Computed values

MgAg2Al2 (space group C2/m), at 3 gigapascals / EAM (force field) (remark: doubtful: it relaxed to a cell whose proportions differ from the given one's by over 8%; without LO-TO splitting) / highest Γ-point phonon frequency: 268 1/cm